Computed values

the HfSSe-on-HfSe2 bilayer, with the HfSSe layer ordered Se-Hf-S upward, going from AbC AbC to AbC BcA stacking by sliding (anion positions in capital letters, lowest plane first, strained to remove the lattice mismatch) was studied in LDA (remark: not checked against measurements; rough, as the gap is nearly or fully closed; the LDA lacks long-range dispersion), where its interlayer binding energy for AbC AbC stacking equals 14.14 meV/Å².
single-layer GaSe stacked on polar single-layer In2Te3 with the α-In2Se3 structure (2×2/√3×√3 stacking, 30° rotation, mismatch taken up by the polar layer, its sixfold-coordinated side facing GaSe and its dipole pointing away) was studied in optB86b-vdW (remark: not checked against measurements; sensitive to the choice of valence shells), where its interlayer binding energy per unit area equals 15.64 meV/Å² and its vdW gap d_vdW (atomic plane to atomic plane) equals 3.500 angstrom.
two α-In2Se3-type In2S3 layers, the upper one fourfold side down and the lower one fourfold side up, sliding from AcBbA BcCaB to AcBbA CaAbC stacking (anion sites in capitals, lowest plane first, at a biaxial strain of -4%) was studied in LDA (remark: not checked against measurements; a layer's own planes slip at some shifts, so it may keep its form only by symmetry; the LDA lacks long-range dispersion), where its interlayer binding energy per unit area equals 8.88 meV/Å².
MoS2 (6 layers, AbA CaC AbA CaC AbA BcB) (anion positions in capital letters, lowest atomic plane first) was studied in r2SCAN+rVV10 (remark: not checked against measurements), where its interlayer binding energy per unit area per interface equals 22.17 meV/Å².
Within r2SCAN+rVV10, a bilayer of MoSiGeN4 (N-Si-N-Mo-N-Ge-N from the bottom) on MoSi2N4 sliding from AbBcBbA BcCaCcB to AbBcBbA CaAbAaC stacking (anion positions in capital letters, lowest plane first, strained to remove the lattice mismatch) (remark: not checked against measurements) is found to have an interlayer binding energy (in AbBcBbA BcCaCcB stacking) of 26.55 meV/Å², a sliding barrier (out of AbBcBbA BcCaCcB stacking) of 13.33 meV per unit cell, a sliding barrier per area (out of AbBcBbA BcCaCcB stacking) of 1.811 meV/Å², a sliding barrier (out of AbBcBbA CaAbAaC stacking) of 13.33 meV per unit cell and a peak interlayer shear stress (out of AbBcBbA BcCaCcB stacking) of 545 MPa.
a parallel bilayer of GaSe-type AlS on GaS sliding from AbbA BccB to AbbA CaaC stacking (anion positions in capital letters, lowest plane first, strained to remove the lattice mismatch) was studied in LDA (remark: not checked against measurements; the LDA lacks long-range dispersion), where its interlayer binding energy (in AbbA CaaC stacking) equals 8.25 meV/Å².
Within optB86b-vdW, single-layer PtSe2 stacked on polar single-layer In2Te3 with the α-In2Se3 structure (30°-twisted 2×2-on-√3×√3 heterostructure, misfit strain in the polar layer, its tetrahedral side in contact, its dipole directed toward PtSe2) (remark: not checked against measurements; sensitive to the choice of valence shells) is found to have an interlayer binding energy per unit area of 16.83 meV/Å² and a vdW gap d_vdW (atomic plane to atomic plane) of 3.420 angstrom.
a bilayer of GaSe-type Ga2SSe (Se-Ga-Ga-S from the bottom) on GaS sliding from AbbA BaaB to AbbA CbbC stacking (anion positions in capital letters, lowest plane first, strained to remove the lattice mismatch) was studied in rev-vdW-DF2 (remark: not checked against measurements; sensitive to the choice of valence shells), where its interlayer binding energy (in AbbA BaaB stacking) equals 15.73 meV/Å², its per-cell sliding energy barrier out of AbbA BaaB stacking equals 12.67 meV per unit cell, its sliding barrier per area (out of AbbA BaaB stacking) equals 1.101 meV/Å², its sliding barrier out of AbbA CbbC stacking equals 12.09 meV per unit cell and its peak interlayer shear stress (out of AbbA BaaB stacking) equals 253 MPa.